Compound & Symmetry & Case & Method & Energy relative to the unstrained cell [meV/atom] & Shear stress [GPa] \\
\hline
hexagonal GaInO$_3$ & P6$_3$/mmc, #194 & under +2.25% shear between [11$\bar{2}$0] and [0001] & DFT (PBEsol) & 1.684 & 2.077 \\